Calculated properties

Task: estimate the transition-state theory with Eckart tunneling on PBE0-D3(BJ)//ωB97X-D3(BJ) result for oxygen atom transfer between CuI and N₂O to give CuOI and N₂ in the gas phase (remark: the same calculation in ωB97M-V missed its lab check on rates; spin-contaminated; a lower saddle may exist; needs a change of spin, so may be far slower; a far lower saddle may exist).
Answer: log10 of the HPL rate coefficient (cm³ molecule⁻¹ s⁻¹) on the singlet PES at 100 °C -28.8, log10 of the HPL rate coefficient (cm³ molecule⁻¹ s⁻¹) on the singlet PES at 200 °C -25.3, log10 of the HPL rate coefficient (cm³ molecule⁻¹ s⁻¹) on the singlet PES at 300 °C -22.9 and log10 of the HPL rate coefficient (cm³ molecule⁻¹ s⁻¹) on the singlet PES at 400 °C -21.3

Q: What does transition-state theory with Eckart tunneling on r2SCAN-D4//ωB97X-D3(BJ) give for the reaction of SiBr₄ with H₂O₂ to form SiBr₃OOH and HBr in the gas phase (remark: the same calculation in ωB97M-V missed its lab check on rates)?
A: The log10 of the high-pressure-limit rate constant (cm³ molecule⁻¹ s⁻¹) at 100 °C is -24.6, the log10 of the high-pressure-limit rate constant (cm³ molecule⁻¹ s⁻¹) at 200 °C is -22.4, the log10 of the high-pressure-limit rate constant (cm³ molecule⁻¹ s⁻¹) at 300 °C is -20.8 and the log10 of the high-pressure-limit rate constant (cm³ molecule⁻¹ s⁻¹) at 400 °C is -19.7.

Task: estimate the transition-state theory with Eckart tunneling on ωB97M-V//ωB97X-D3(BJ) result for the gas-phase oxidative addition Ru(C2H5)Cp(CO) + PH3 → RuH(C2H5)(PH2)Cp(CO) (remark: this method missed its lab check on rates; overstated, as the saddle lies below the reactants; may be far slower at low pressure).
Answer: log10 of the high-pressure-limit rate constant (cm³ molecule⁻¹ s⁻¹) at 100 °C -14.8, log10 of the high-pressure-limit rate constant (cm³ molecule⁻¹ s⁻¹) at 200 °C -14.6, log10 of the high-pressure-limit rate constant (cm³ molecule⁻¹ s⁻¹) at 300 °C -14.3 and log10 of the high-pressure-limit rate constant (cm³ molecule⁻¹ s⁻¹) at 400 °C -14.2

Task: estimate the transition-state theory with Eckart tunneling on PW6B95-D3(BJ)//ωB97X-D3(BJ) result for the reaction of SiCl(CH₃)₃ with CH₃SH to form SiCl(CH₃)₂(SCH₃) and CH₄ in the gas phase (remark: the same calculation in ωB97M-V missed its lab check on rates).
Answer: log10 of the high-pressure-limit rate constant (cm³ molecule⁻¹ s⁻¹) at 100 °C -43.5, log10 of the high-pressure-limit rate constant (cm³ molecule⁻¹ s⁻¹) at 200 °C -37.4, log10 of the high-pressure-limit rate constant (cm³ molecule⁻¹ s⁻¹) at 300 °C -33.4 and log10 of the high-pressure-limit rate constant (cm³ molecule⁻¹ s⁻¹) at 400 °C -30.6

Q: What does transition-state theory with Eckart tunneling on PW6B95-D3(BJ)//ωB97X-D3(BJ) give for the gas-phase ligand exchange Ru(EtCp)(dmpd) + AlCl3 → Ru(EtCp)Cl + Al(dmpd)Cl2 (dmpd: 2,4-dimethylpentadienyl) (remark: not checked against measurements; in ωB97M-V at 300 °C it's limited by the products' separation, so only an upper bound; overstated, as the saddle lies below the reactants; the pair may be trapped as a complex)?
A: The log10 of the high-pressure-limit rate constant (cm³ molecule⁻¹ s⁻¹) at 100 °C is -29.3, the log10 of the high-pressure-limit rate constant (cm³ molecule⁻¹ s⁻¹) at 200 °C is -24.7, the log10 of the high-pressure-limit rate constant (cm³ molecule⁻¹ s⁻¹) at 300 °C is -21.7 and the log10 of the high-pressure-limit rate constant (cm³ molecule⁻¹ s⁻¹) at 400 °C is -19.6.

Task: estimate the transition-state theory with Eckart tunneling on PBE0-D3(BJ)//ωB97X-D3(BJ) result for the gas-phase abstraction Rh(EtCp)(chd) + CH3 → Rh(cyclo[C(CHCH3)CHCHCHCH])(chd) + CH4 (chd: 1,3-cyclohexadiene) (remark: not checked against measurements).
Answer: log10 of the high-pressure-limit rate constant (cm³ molecule⁻¹ s⁻¹) at 100 °C -15.7, log10 of the high-pressure-limit rate constant (cm³ molecule⁻¹ s⁻¹) at 200 °C -15.2, log10 of the high-pressure-limit rate constant (cm³ molecule⁻¹ s⁻¹) at 300 °C -14.8 and log10 of the high-pressure-limit rate constant (cm³ molecule⁻¹ s⁻¹) at 400 °C -14.5

Q: What does transition-state theory with Eckart tunneling on PW6B95-D3(BJ)//ωB97X-D3(BJ) give for the gas-phase reaction Cu(Me-amd) + H → Cu(CH₃NC(CH₂)NCH₃) + H₂ (Me-amd: N,N'-dimethylacetamidinate) (remark: not checked against measurements)?
A: The log10 of the high-pressure-limit rate constant (cm³ molecule⁻¹ s⁻¹) at 100 °C is -13.9, the log10 of the high-pressure-limit rate constant (cm³ molecule⁻¹ s⁻¹) at 200 °C is -13.4, the log10 of the high-pressure-limit rate constant (cm³ molecule⁻¹ s⁻¹) at 300 °C is -12.9 and the log10 of the high-pressure-limit rate constant (cm³ molecule⁻¹ s⁻¹) at 400 °C is -12.6.

Q: What does transition-state theory with Eckart tunneling on r2SCAN-D4//ωB97X-D3(BJ) give for the gas-phase oxidative addition Ir(hfac)(CO)₂ + CH₃CH₂I -> Ir(C₂H₅)(hfac)I(CO)₂ (hfac = hexafluoroacetylacetonate) (hfac: hexafluoroacetylacetonate) (remark: the same calculation in ωB97M-V missed its lab check on rates; may be far slower at low pressure; backside and radical paths weren't searched)?
A: The log10 of the high-pressure-limit rate constant (cm³ molecule⁻¹ s⁻¹) at 100 °C is -33.4, the log10 of the high-pressure-limit rate constant (cm³ molecule⁻¹ s⁻¹) at 200 °C is -29.6, the log10 of the high-pressure-limit rate constant (cm³ molecule⁻¹ s⁻¹) at 300 °C is -27.1 and the log10 of the high-pressure-limit rate constant (cm³ molecule⁻¹ s⁻¹) at 400 °C is -25.3.

Task: estimate the transition-state theory with Eckart tunneling on CCSD(T)//ωB97X-D3(BJ) result for the protolysis MoO₂Cl₂ + CH₃C(O)OH → MoO₂(CH₃C(O)O)Cl + HCl (gas phase) (remark: the same calculation in ωB97M-V missed its lab check on rates; its basis overbinds saddles with such heavy atoms, so the barrier is probably too low).
Answer: log10 of the high-pressure-limit rate constant (cm³ molecule⁻¹ s⁻¹) at 100 °C -17.9, log10 of the high-pressure-limit rate constant (cm³ molecule⁻¹ s⁻¹) at 200 °C -17.3, log10 of the high-pressure-limit rate constant (cm³ molecule⁻¹ s⁻¹) at 300 °C -16.8 and log10 of the high-pressure-limit rate constant (cm³ molecule⁻¹ s⁻¹) at 400 °C -16.5

Task: estimate the transition-state theory with Eckart tunneling on ωB97M-V//ωB97X-D3(BJ) result for the gas-phase protolysis GeH2I2 + HI → GeHI3 + H2 (remark: this method missed its lab check on rates).
Answer: log10 of the high-pressure-limit rate constant (cm³ molecule⁻¹ s⁻¹) at 100 °C -36.8, log10 of the high-pressure-limit rate constant (cm³ molecule⁻¹ s⁻¹) at 200 °C -31.8, log10 of the high-pressure-limit rate constant (cm³ molecule⁻¹ s⁻¹) at 300 °C -28.5 and log10 of the high-pressure-limit rate constant (cm³ molecule⁻¹ s⁻¹) at 400 °C -26.1

Q: What does transition-state theory with Eckart tunneling on PW6B95-D3(BJ)//ωB97X-D3(BJ) give for the gas-phase ligand exchange via proton transfer RhF₆ + (CH₃)₃CNH₂ → Rh((CH₃)₃CNH)F₅ + HF (remark: the same calculation in ωB97M-V missed its lab check on rates; in ωB97M-V at 300 °C it's limited by collisions, so only an upper bound; overstated, as the saddle lies below the reactants)?
A: The log10 of the high-pressure-limit rate constant (cm³ molecule⁻¹ s⁻¹) at 100 °C is -9.5, the log10 of the high-pressure-limit rate constant (cm³ molecule⁻¹ s⁻¹) at 200 °C is -9.5, the log10 of the high-pressure-limit rate constant (cm³ molecule⁻¹ s⁻¹) at 300 °C is -9.4 and the log10 of the high-pressure-limit rate constant (cm³ molecule⁻¹ s⁻¹) at 400 °C is -9.4.

Task: estimate the transition-state theory with Eckart tunneling on ωB97M-V//ωB97X-D3(BJ) result for the gas-phase oxygen transfer CoCl2 + N2O → CoOCl2 + N2 (remark: this method missed its lab check on rates; a far lower saddle may exist).
Answer: log10 of the high-pressure-limit rate constant (cm³ molecule⁻¹ s⁻¹) at 100 °C -32.5, log10 of the high-pressure-limit rate constant (cm³ molecule⁻¹ s⁻¹) at 200 °C -28.1, log10 of the high-pressure-limit rate constant (cm³ molecule⁻¹ s⁻¹) at 300 °C -25.2 and log10 of the high-pressure-limit rate constant (cm³ molecule⁻¹ s⁻¹) at 400 °C -23.1

Task: estimate the transition-state theory with Eckart tunneling on PW6B95-D3(BJ)//ωB97X-D3(BJ) result for the oxidative addition reaction Pt(CH₃)₂(CO)₂ + SiH₂Cl₂ → Pt(SiH₂Cl)(CH₃)₂Cl(CO)₂ in the gas phase (remark: the same calculation in ωB97M-V missed its lab check on rates; part of the path wasn't followed, so the barrier may be higher; may be far slower at low pressure).
Answer: log10 of the high-pressure-limit rate constant (cm³ molecule⁻¹ s⁻¹) at 100 °C -38.1, log10 of the high-pressure-limit rate constant (cm³ molecule⁻¹ s⁻¹) at 200 °C -33.3, log10 of the high-pressure-limit rate constant (cm³ molecule⁻¹ s⁻¹) at 300 °C -30.2 and log10 of the high-pressure-limit rate constant (cm³ molecule⁻¹ s⁻¹) at 400 °C -27.9

Q: What does transition-state theory with Eckart tunneling on PBE0-D3(BJ)//ωB97X-D3(BJ) give for the oxidative addition reaction IrCl(CO)₃ + SiH₂Cl₂ → IrH(SiHCl₂)Cl(CO)₃ in the gas phase (remark: the same calculation in ωB97M-V missed its lab check on rates; may be far slower at low pressure)?
A: The log10 of the high-pressure-limit rate constant (cm³ molecule⁻¹ s⁻¹) at 100 °C is -16.7, the log10 of the high-pressure-limit rate constant (cm³ molecule⁻¹ s⁻¹) at 200 °C is -16.4, the log10 of the high-pressure-limit rate constant (cm³ molecule⁻¹ s⁻¹) at 300 °C is -16.2 and the log10 of the high-pressure-limit rate constant (cm³ molecule⁻¹ s⁻¹) at 400 °C is -16.0.

Q: What does transition-state theory with Eckart tunneling on CCSD(T)//ωB97X-D3(BJ) give for the bimolecular gas-phase exchange TaH₂F₃ + SiH₄ → TaH₃F₂ + SiH₃F (remark: not checked against measurements; its basis overbinds saddles with such heavy atoms, so the barrier is probably too low)?
A: The log10 of the high-pressure-limit rate constant (cm³ molecule⁻¹ s⁻¹) at 100 °C is -21.5, the log10 of the high-pressure-limit rate constant (cm³ molecule⁻¹ s⁻¹) at 200 °C is -19.8, the log10 of the high-pressure-limit rate constant (cm³ molecule⁻¹ s⁻¹) at 300 °C is -18.6 and the log10 of the high-pressure-limit rate constant (cm³ molecule⁻¹ s⁻¹) at 400 °C is -17.8.

Task: estimate the transition-state theory with Eckart tunneling on PW6B95-D3(BJ)//ωB97X-D3(BJ) result for the reaction of MoF₅ with HCOOH to form Mo(HCOO)F₄ and HF in the gas phase (remark: the same calculation in ωB97M-V missed its lab check on rates; a lower saddle may exist; overstated, as the saddle lies below the reactants).
Answer: log10 of the high-pressure-limit rate constant (cm³ molecule⁻¹ s⁻¹) at 100 °C -14.0, log10 of the high-pressure-limit rate constant (cm³ molecule⁻¹ s⁻¹) at 200 °C -14.1, log10 of the high-pressure-limit rate constant (cm³ molecule⁻¹ s⁻¹) at 300 °C -14.1 and log10 of the high-pressure-limit rate constant (cm³ molecule⁻¹ s⁻¹) at 400 °C -14.1